First-principles data

formula, space group, system, functional, remark, result
gaseous SnF2(OH), -, name: difluoro(hydroxo)tin, ωB97X-D3(BJ), -, ZPE 0.449 eV; harmonic wavenumber of the lowest-frequency vibration 119 cm-1; harmonic wavenumber of the highest-frequency mode 3858 cm-1
cubic Si (silicon), Fd-3m, "B substituting for Si at an extrinsic stacking fault (ESF) on (111), charge 0, with its carrier, as in a heavily doped crystal", HSE06 on r2SCAN geometries (VASP), not checked against measurements; the cell has little or no gap, "E_seg at the site nearest the fault plane, negative for binding -0.049 eV"